[rev-vdW-DF2] ordered W0.5Mo0.5AsBr [#156], biaxial ε_∥ = -1%, (0001) plane: hole effective mass (harmonic mean over directions) = 1.391 m_e, energy relative to the unstrained structure = 2.560 meV atom⁻¹, average in-plane normal stress (+ tensile, − compressive) = -1.926 GPa
[r2SCAN meta-GGA] Mg6S3Se2Te [R3m]: hole effective mass (harmonic mean over directions) = 0.496 m_e
[rVV10] C2H18CdN2O12S2 [#2] (remark: doubtful): hole effective mass (harmonic mean over directions) = 4.054 m_e
[r2SCAN meta-GGA] Bi2O6W [#41], biaxially strained by +2% in the (100) plane, cell otherwise fixed: hole effective mass (harmonic mean over directions) = 3.807 m_e, energy relative to the unstrained structure = 4.852 meV atom⁻¹, average in-plane normal stress (+ tensile, − compressive) = 2.655 GPa